[r²SCAN on HSE06 geometries] hexagonal La2O3 (P-3m1), Cu on La's site, charge +2, spin 1, about C1 symmetry, nucleus: La with 7 O at 2.29 to 2.70 Å, 2.69 Å from the atom with the most spin (remark: a lower, rearranged state exists; the isotropic part lacks core polarization): ¹³⁹La isotropic hyperfine coupling constant = -3.52 MHz, anisotropic ¹³⁹La hyperfine coupling constant b (A∥ = a + 2b) = 15.4 MHz